Formula	Symmetry	System	Method	Remark	Result
amorphous InGaZnO4 with a low mass density of 5.53 g cm⁻³	-	Ga atom (neighbours O at 1.82, 1.84 and 1.96 Å; nearest metal Zn at 2.72 Å; 1.62 Å from the defect) with the most spin in its sphere at an O vacancy with one H 2.3 Å away (charge 0; as H on metal; the missing O was bonded to 1 Ga and 2 Zn; the metals nearest to the vacant site are Ga at 1.6 Å, Zn at 2.0 Å, Zn at 2.7 Å, Ga at 3.0 Å and Ga at 3.7 Å)	HSE06 on r2SCAN geometries	a learned potential made the glass; the structure isn't a minimum in HSE06; it may ionize in a larger cell; this form is never the stable one in HSE06	s contribution to the local spin moment in the PAW sphere 0.131 electrons; p-orbital spin population in the atom's PAW sphere 0.114 electrons; d component of the site-projected spin magnetisation (PAW sphere) 0.006 electrons
amorphous InGaZnO_x (In/Ga/Zn molar ratio 2/1/3)	-	In atom (bonded to 5 O; to 6 O without the defect; 2.41 Å from the defect) at an O vacancy (charge +2; the missing O was bonded to 3 In and 1 Zn; nearest metals In at 2.2 Å, Zn at 2.4 Å, In at 2.4 Å, In at 2.5 Å and Zn at 2.8 Å)	r2SCAN	not checked against measurements; a learned potential made the glass; without the cell's charged background, about 0.2 eV higher per unit of positive charge; with the core hole its sign may differ	initial-state In 1s core-level binding energy shift relative to the In average in the defect-free film 0.63 eV; initial-state contribution to the In 1s binding energy shift, referenced to the same atom with no defect present 0.35 eV
nitrided SiO2 on 4H-SiC(11-20)	-	Si atom (bonded to 1 O at 1.64 Å, 2 N at 1.76 to 1.77 Å and 1 C at 1.85 Å; 3.5 Å from the defect's centre; 0.8 Å into the 4H-SiC from the interface) at interstitial H (charge -1; 3.8 Å into the 4H-SiC from the interface) in a stack	HSE06	one small model of the interface	IAO atomic charge of silicon in the electronic ground state 1.47 e
clean β2(2×4) reconstruction of InAs(001)	-	reaction Sb(CH3)3(g) → Sb(CH3)2* + CH3* (dissociative adsorption) at the two atoms of one dimer (bare As and bare As), first-layer dimer, supercell area 2.96 nm²	r2SCAN+rVV10	not checked against measurements; the adsorbed state is at another site	binding energy before reaction (negative if bound) -1.07 eV
PtAl2	No. 225	vanadium diffusion via vacancies, on the Al sublattice, in a pair with one Al vacancy	RPBE on r2SCAN geometries	not checked against measurements	impurity–vacancy binding energy (positive if attractive) 0.03 eV
bare GaN (10-10) substrate	-	Cl atom (bonded to Ga of the surface) of reacted HCl (split into Cl (on Ga) and H (on N)), coverage = 1.01/nm2	r2SCAN ΔSCF on r2SCAN+rVV10 geometries	not checked against measurements; other products may be lower	chemical shift ΔEb of the chlorine 2p3/2 binding energy relative to chlorine bonded to hydrogen in HCl vapour -4.04 eV; Cl 2p3/2 CLS in the initial-state approximation, relative to Cl bonded to H in isolated HCl molecules -1.37 eV; final-state contribution to the Cl 2p3/2 core-level shift relative to Cl bonded to H in gas-phase HCl -2.67 eV
gas-phase dissociative electron attachment e⁻ + Cu(nacnac)(C2H4) → Cu(C2H4) + nacnac⁻	-	nacnac: N,N'-dimethyl-2,4-pentanediiminato	PBE0-D3(BJ)//ωB97X-D3(BJ)	not checked against measurements	thermochemical reaction threshold ΔE(0 K) 2.93 eV
the reaction C2* → 2 C* on Al-terminated D023-ZrAl3(110)	-	-	harmonic transition-state theory on RPBE//rev-vdW-DF2	-	log10(kf/s⁻¹) at 200 °C -4.8; log10(kf/s⁻¹) at 300 °C -1.7; log10(kf/s⁻¹) at 400 °C 0.5; log10 of the reverse rate constant in s⁻¹ at 300 °C, per site at unit coverages 2.6
(101) face of alpha-cristobalite SiO2 carrying 4.9 hydroxyls per square nanometre as single silanols	-	C atom (in C8H17CoN2; bonded to 3 H and C; C-C 1.50 Å) of the adsorbed product of the step O-H* + Co(iPr-amd)2 → O-Co(iPr-amd)* + HiPr-amd (iPr-amd = N,N'-diisopropylacetamidinato), coverage = 0.61/nm2	r2SCAN ΔSCF on r2SCAN+rVV10 geometries	not checked against measurements; the product may have lower forms	C 1s chemical shift referenced to the carbon atom bonded to 4 H in the free CH4 molecule 0.08 eV; initial-state contribution to the C 1s core-level shift relative to C bonded to 4 H in gas-phase CH4 1.49 eV; final-state relaxation contribution to the C 1s chemical shift from carbon bonded to 4 hydrogen atoms in the free CH4 molecule -1.41 eV
monoclinic Ga2O3	-	O-site C, charge -1, spin 1/2, on the O site with 3 Ga at a mean 1.87 Å, about Cs symmetry, nucleus: C with 3 Ga at 1.87 to 1.90 Å, part of the defect and with the most spin	HSE06	-	isotropic HFCC for ¹³C 81.7 MHz; ¹³C anisotropic hyperfine parameter b (A∥ = a + 2b) 69.4 MHz; site spin magnetisation (Voronoi-cell integration) 0.808 electrons; atomic s spin population ρs (PAW sphere) 0.025 electrons; p-orbital spin population in the atom's PAW sphere 0.392 electrons
gas-phase abstraction Co(Me-amd)2 + CH3 → Co(CH3NC(CH2)NCH3)(Me-amd) + CH4	-	Me-amd: N,N'-dimethylacetamidinate	ωB97M-V//ωB97X-D3(BJ)	this method missed its lab check on transition metals' reaction enthalpies; a ground state's spin is unsure	ΔH of reaction at 298 K -29.2 kJ/mol; molar Gibbs energy change on reaction at 100 °C and a pressure of 1 bar -27.2 kJ/mol; molar Gibbs energy change on reaction at 200 °C and a pressure of 1 bar -26.9 kJ/mol; molar Gibbs energy change on reaction at 300 °C and a pressure of 1 bar -26.5 kJ/mol; molar Gibbs energy change on reaction at 400 °C and a pressure of 1 bar -26.2 kJ/mol
amorphous In-Ga oxide (In:Ga = 1:2)	-	Ga atom (bonded to 4 O; 3.36 Å from the defect) at an O vacancy (charge 0; the missing O was bonded to 1 In and 2 Ga; nearest metals Ga at 1.7 Å, In at 1.8 Å, Ga at 2.4 Å, Ga at 3.4 Å and Ga at 3.4 Å)	r2SCAN	such values missed their lab check; a learned potential made the glass; it may ionize in a larger cell	C_Q (e²qQ/h) of ⁷¹Ga 32.0 MHz; ηQ 0.04
Zn/Si co-substituted wurtzite Al0.75Sc0.25N with cation-site fractions of 4.17% Zn and 4.17% Si	-	zero stress, single Al32Sc12Si2Zn2N48 SQS, homogeneous polarization switching via the nonpolar h-BN-like phase	r2SCAN+rVV10	this method missed its lab check; real films switch at far lower fields	ideal coercive field from the steepest point of the switching energy profile, forward 18.0 MV/cm; intrinsic coercive field for backward switching, from the steepest slope of the energy path 17.8 MV/cm
α-AlF3(01-12), five-coordinated site	-	reaction Al(dmae)* + F* + Hdmae(g) → Al(dmae)2* + HF(g) (dmae = 2-dimethylaminoethoxide) at a top Al atom (originally bonded to 5 F), 1.92 nm^2 surface supercell	ωB97M-V//r2SCAN+rVV10	not checked against measurements; a state may be metastable	reaction energy for uptake of the ligand -0.50 eV
partially Cl-substituted Ge(110):H (one H per top Ge atom, 4.4 H nm⁻² exchanged for Cl)	-	removal of one surface atom as GeCl2(g), 1.36 nm^2 surface supercell	r2SCAN+rVV10	not checked against measurements; an upper bound	removal energy at the easiest site found, with any ligands taken from the surface 3.67 eV
(0001) face of beta-Si3N4 carrying 6.0 NH2 sites and 6.0 NH sites per nm²	-	band of the Si-N stretch of NH2 bonded to Si (2 modes per cell) at the reacting site before the step N-H* + SiMe2(NMe2)2 → N-SiMe(NMe2)2* + CH4, supercell cross-section 1.5 nm²	r2SCAN+rVV10	such values missed their lab check in r2SCAN+rVV10	intensity-weighted harmonic frequency ΣI_iω_i/ΣI_i 837 cm⁻¹; ν̃_harm with H replaced by ²H 795 cm⁻¹
dissociation of adsorbed SiHC(CH3)(NCH3)2 into adsorbed SiC(CH3)(NCH3)2 and H on Ni(111)	-	-	RPBE//rev-vdW-DF2	not checked against measurements	ΔE_rxn (species adsorbed separately) -0.12 eV
surface step RuCl2(CO)3* + Si* → RuCl(CO)3* + SiCl* on an Ru(0001) slab carrying 12.6 preadsorbed Si atoms per nm²	-	cell cross-section 1.59 nm^2	optB88-vdW//rev-vdW-DF2	the same calculation in rev-vdW-DF2 missed its lab check on clean surfaces' barriers; the surface itself rearranges; an adsorbed state may be short-lived; it may split as it lands; the layer has a lower arrangement that the search missed; the barrier may be far too high, as the path may not begin at the reactant's lowest pose; the search may have missed a lower arrangement of the layer	energy barrier measured from the isolated adsorbed reactants 0.84 eV
gaseous Sc(OH)(OiPr)2	-	name: hydroxodiisopropoxoscandium	ωB97M-V//ωB97X-D3(BJ)	-	proportion of Sc 4s character in the extra electron's orbital in the optimised anion structure 40 %; proportion of Sc 3d character in the extra electron's orbital in the optimised anion structure 28 %; portion of the geometry-optimised anion's extra-electron orbital falling outside the shells occupied in the free atoms 28 %; r_rms (added-electron orbital, anion at its optimized geometry) 2.5 Å
wurtzite AlN	P63mc	Ca on Al's site next to Mg on Al's site, charge 0, spin 1, about Cs symmetry, nucleus: Al with 4 N at 1.87 to 1.88 Å, 4.86 Å from the atom with the most spin, mean of 2 alike	r2SCAN on HSE06 geometries	the ground state is unsure; the isotropic part lacks core polarization	isotropic ²⁷Al HFCC -13.4 MHz; ²⁷Al anisotropic hyperfine constant b (A∥ = a + 2b) 0.34 MHz
substitutional H at a lattice site 0.7 Å below the stepped Mo(321) surface	-	H off-centre in the vacancy, vacancy formation energy included	BEEF-vdW on rescaled rev-vdW-DF2 geometries	the same calculation in rev-vdW-DF2 missed its lab check on pure metals; metastable, as the impurity lies lower away from the site	E_sub(H_Mo), references ½ H2 gas and solid Mo 0.89 eV; solute segregation energy (zero at the corresponding site 4.0 Å deep, negative where this site is more stable) -1.83 eV
amorphous In-Zn-O with In:Zn = 1:5	-	O atom (bonded to 2 In and 2 Zn; 2.98 Å from the defect) at an O vacancy holding two H (charge 0; as two H on metals; the missing O was bonded to 4 Zn; nearest metals Zn at 1.9 Å, Zn at 1.9 Å, Zn at 2.3 Å, Zn at 2.4 Å and Zn at 3.1 Å)	HSE06 on r2SCAN geometries	such values missed their lab check; a learned potential made the glass	C_Q(¹⁷O) 3.07 MHz
amorphous In-Zn oxide (In:Zn = 5:1)	-	O atom (bonded to 3 In and 1 Zn at 2.10 to 2.12 Å), defect-free, quenched sample 4	HSE06 on r2SCAN geometries	such values missed their lab check; a learned potential made the glass	C_Q(¹⁷O) 3.18 MHz
interstitially incorporated O2 molecule in amorphous indium-gallium oxide (In:Ga molar ratio of 2:1)	-	at a site beside a void where it rests at charge 0 as a triplet O2 molecule, with O bonded to In at 2.33 Å, In at 2.52 Å, and O bonded to In at 2.64 Å, In at 2.65 Å	HSE06 (relaxed in HSE06)	a learned potential made the glass; not checked against measurements, and a related check on crystals missed; one site in one model	Ec − ε(−1/−2) 0.82 eV